Computed values

We ran DFT (r2SCAN) on Ni grain-boundary diffusion in the Σ = 11 (113)[1-10] symmetric tilt GB of FCC Rh (remark: this method missed its lab check) and found that its segregation energy from the Rh lattice interior, most stable bulk site as reference (negative = stable segregation) is -0.08 eV.

We ran RPBE on Al diffusion along the coincidence interface of Rh(111) with β-Si3N4(0001) (matched at 25:3 surface cells, rotated by 30°, Si3N4 strained by 2% and 2%) (remark: the same calculation in r2SCAN missed its lab check; an idealized interface) and found that its segregation energy from the Rh lattice interior, most stable bulk site as reference (negative = stable segregation) is -0.35 eV.

We ran DFT (PBEsol) on S diffusion along the coincidence interface of Rh(111) with Ti-terminated TiN(111) (matched at 16:13 surface cells, rotated by 13.9°, TiN strained by -0.4% and -0.4%) (remark: the same calculation in r2SCAN missed its lab check; an idealized interface) and found that its segregation energy from the Rh lattice interior, most stable bulk site as reference (negative = stable segregation) is -0.85 eV.

We ran RPBE on S diffusion along the coincidence interface of Rh(111) with bcc Ta(110) (matched at 6:5 surface cells, rotated by 19.5°, Ta strained by -0.4% and -2.4%) (remark: the same calculation in r2SCAN missed its lab check; an idealized interface; may depend on the cell's width; metastable, as the host can rebuild around the defect; the defect probably lies lower away from the interface) and found that its segregation energy from the Rh lattice interior, most stable bulk site as reference (negative = stable segregation) is -0.89 eV.

When La diffusion along the coincidence-site-lattice interface between Rh(111) and Al-terminated α-Al2O3(0001) (matched at 3:1 surface cells, rotated by 30°, Al2O3 strained by -2.2% and -2.2%) is calculated with DFT (PBEsol) (remark: the same calculation in r2SCAN missed its lab check; an idealized interface; the cell's two interfaces act on each other across the thin layer), the segregation energy from the Rh lattice interior, most stable bulk site as reference (negative = stable segregation) is -2.99 eV.

We ran DFT (r2SCAN) on interfacial diffusion of Sc at the Rh(111)/α-quartz SiO2(0001) coincidence interface with O termination (matched at 13:4 surface cells, rotated by 13.9°, SiO2 strained by -1.5% and -1.5%) (remark: this method missed its lab check; an idealized interface; metastable, as the host can rebuild around the defect) and found that its segregation energy from the Rh lattice interior, most stable bulk site as reference (negative = stable segregation) is -3.08 eV.